First-principles data

Calculations on the reaction Cu(P(CH3)3)Cp(g) + 1/2 N2H4(g) → Cu(s) + CpH(g) + P(CH3)3(g) + 1/2 NHNH(g) with RPBE//rev-vdW-DF2 (remark: this method missed its lab check, putting depositions too far uphill) yield an electronic contribution to the reaction energy of 0.25 eV, a free energy change of the reaction at 200 °C, 1 bar of each gas of -0.50 eV, a free energy change of the reaction at 300 °C, 1 bar of each gas of -0.63 eV and a free energy change of the reaction at 400 °C, 1 bar of each gas of -0.76 eV.
Calculations on the overall reaction ZrI4(g) + 4 SiH2I2(g) = ZrSi2(s) + 2 SiI2(g) + 8 HI(g) with rev-vdW-DF2 (remark: this method missed its lab check, putting depositions too far uphill) yield an electronic contribution to the reaction energy of 7.80 eV, a free energy change of the reaction at 200 °C, 1 bar of each gas of 4.35 eV, a free energy change of the reaction at 300 °C, 1 bar of each gas of 3.72 eV and a free energy change of the reaction at 400 °C, 1 bar of each gas of 3.09 eV.
With RPBE//rev-vdW-DF2, we obtain for the reaction 2 [AlH(CH3)2]2(g) + 1/4 [CuCl]4(g) → CuAl(s) + 2 Al(CH3)3(g) + Al(CH3)2Cl(g) + 2 H2(g) (remark: this method missed its lab check, putting depositions too far uphill) an electronic contribution to the reaction energy of -0.43 eV, a free energy change of the reaction at 200 °C, 1 bar of each gas of -2.40 eV, a free energy change of the reaction at 300 °C, 1 bar of each gas of -2.77 eV and a free energy change of the reaction at 400 °C, 1 bar of each gas of -3.15 eV.
Calculations on the reaction RhH(PF3)4(g) + 1/2 O3(g) → Rh(s) + 4 PF3(g) + 1/2 O2(g) + 1/2 H2O(g) with RPBE//rev-vdW-DF2 (remark: this method missed its lab check, putting depositions too far uphill) yield an electronic contribution to the reaction energy of -0.37 eV, a free energy change of the reaction at 200 °C, 1 bar of each gas of -3.15 eV, a free energy change of the reaction at 300 °C, 1 bar of each gas of -3.69 eV and a free energy change of the reaction at 400 °C, 1 bar of each gas of -4.22 eV.
With r2SCAN+rVV10//rev-vdW-DF2, we obtain for the reaction Ir(EtCp)(chd)(g) → Ir(s) + cyclo[C(CHCH3)CHCHCHCH](g) + C6H6(g) + 3/2 H2(g) (chd: 1,3-cyclohexadiene) (remark: this method missed its lab check, putting depositions too far uphill) an electronic contribution to the reaction energy of 0.72 eV, a free energy change of the reaction at 200 °C, 1 bar of each gas of -1.44 eV, a free energy change of the reaction at 300 °C, 1 bar of each gas of -1.81 eV and a free energy change of the reaction at 400 °C, 1 bar of each gas of -2.19 eV.
With rev-vdW-DF2, we obtain for the reaction HfCl4(g) + 5/2 SiHCl3(g) + 3/2 H2(g) → HfSi(s) + 3/2 SiCl4(g) + 11/2 HCl(g) (remark: this method missed its lab check, putting depositions too far uphill) an electronic contribution to the reaction energy of 5.04 eV, a free energy change of the reaction at 200 °C, 1 bar of each gas of 3.93 eV, a free energy change of the reaction at 300 °C, 1 bar of each gas of 3.71 eV and a free energy change of the reaction at 400 °C, 1 bar of each gas of 3.48 eV.
Calculations on the reaction 7/6 [Al(N(CH3)2)3]2(g) + TiI4(g) → TiAl(s) + 4/3 AlI3(g) + 7/2 HN(CH3)2(g) + 7/2 CH3NCH2(g) with optB88-vdW//rev-vdW-DF2 (remark: this method missed its lab check, putting depositions too far uphill) yield an electronic contribution to the reaction energy of 8.79 eV, a free energy change of the reaction at 200 °C, 1 bar of each gas of 3.33 eV, a free energy change of the reaction at 300 °C, 1 bar of each gas of 2.28 eV and a free energy change of the reaction at 400 °C, 1 bar of each gas of 1.24 eV.
Calculations on the reaction 5 Ti(CH3)2Cp2(g) + 12 SiHCl3(g) → Ti5Si3(s) + 9 SiCl4(g) + 10 CpH(g) + 5 C2H4(g) + 6 H2(g) with r2SCAN+rVV10//rev-vdW-DF2 (remark: this method missed its lab check, putting depositions too far uphill) yield an electronic contribution to the reaction energy of 10.34 eV, a free energy change of the reaction at 200 °C, 1 bar of each gas of 1.41 eV, a free energy change of the reaction at 300 °C, 1 bar of each gas of -0.29 eV and a free energy change of the reaction at 400 °C, 1 bar of each gas of -1.94 eV.
With rev-vdW-DF2, we obtain for the reaction Hf(N(CH3)2)3Cp(g) + (CH3)3CNH2(g) → HfN(s) + CpH(g) + CH3C(CH2)CH3(g) + 5/2 HN(CH3)2(g) + 1/2 CH3NCH2(g) (remark: this method missed its lab check, putting depositions too far uphill) an electronic contribution to the reaction energy of 1.03 eV, a free energy change of the reaction at 200 °C, 1 bar of each gas of -1.38 eV, a free energy change of the reaction at 300 °C, 1 bar of each gas of -1.84 eV and a free energy change of the reaction at 400 °C, 1 bar of each gas of -2.29 eV.
Calculations on the reaction ScCp2Cl(g) + 19/4 [AlH(CH3)2]2(g) → Al3Sc(s) + 2 AlCp(g) + 7/2 Al(CH3)3(g) + AlCl(g) + 1/2 H2(g) + 17/2 CH4(g) with r2SCAN+rVV10//rev-vdW-DF2 (remark: this method missed its lab check, putting depositions too far uphill) yield an electronic contribution to the reaction energy of 2.76 eV, a free energy change of the reaction at 200 °C, 1 bar of each gas of -2.72 eV, a free energy change of the reaction at 300 °C, 1 bar of each gas of -3.89 eV and a free energy change of the reaction at 400 °C, 1 bar of each gas of -5.04 eV.
Calculations on the reaction 5 Al(CH3CH(CH2)CH3)3(g) + Ni(Me-amd)2(g) → NiAl3(s) + 2 Al(CH3CH(CH2)CH3)2(Me-amd)(g) + 11 CH3C(CH2)CH3(g) + 11/2 H2(g) (Me-amd: N,N'-dimethylacetamidinate) with r2SCAN+rVV10//rev-vdW-DF2 (remark: this method missed its lab check, putting depositions too far uphill) yield an electronic contribution to the reaction energy of 2.85 eV, a free energy change of the reaction at 200 °C, 1 bar of each gas of -7.23 eV, a free energy change of the reaction at 300 °C, 1 bar of each gas of -9.01 eV and a free energy change of the reaction at 400 °C, 1 bar of each gas of -10.80 eV.
Calculations on the reaction 2 Cu(s) + N2O(g) → Cu2O(s) + N2(g) with optB88-vdW//rev-vdW-DF2 (remark: not checked against measurements) yield an electronic contribution to the reaction energy of -1.97 eV, a free energy change of the reaction at 200 °C, 1 bar of each gas of -2.03 eV, a free energy change of the reaction at 300 °C, 1 bar of each gas of -2.03 eV and a free energy change of the reaction at 400 °C, 1 bar of each gas of -2.04 eV.